AM05 gives HfS<sub>2</sub> (Pca2<sub>1</sub>, #29) a computed minimum vertical band gap of 1.383 eV.
PET-MAD-S 1.6 (machine-learned potential) gives YScCuAg (P4mm) a softest optical mode frequency at q = 0 (negative if unstable) of 85.62 cm⁻¹.
r2SCAN meta-GGA predicts that LiBaAs (P6<sub>3</sub>/mmc, #194) has a computed minimum vertical band gap of 1.317 eV.
HSE06 hybrid DFT predicts that CoPd<sub>3</sub> (Pm-3m, #221) has a magnetic moment of 0.84 μB/atom. When CoPd3 (phase not stated) is measured, the saturation moment per atom is 0.85 μB (extrapolated to 0 K and infinite field, magnetic induction).
r2SCANh gives CaMgC2N4 (P2/m) a computed bandgap of 4.84 eV.
DFT (PBEsol) gives YRhGe<sub>3</sub> (I4mm, #107) a formation energy from the elements of -0.69 eV/atom.
HSE06 hybrid DFT gives InGa<sub>5</sub>As<sub>6</sub> (P31m, #157) a mean atomic volume of 23.8 Å³ per atom.
DFT (PBEsol) predicts that SnSi<sub>2</sub> (I4<sub>1</sub>/amd, #141) ((001) biaxial strain, ε = -0.75%) has a mean atomic volume of 24.2 Å³ per atom.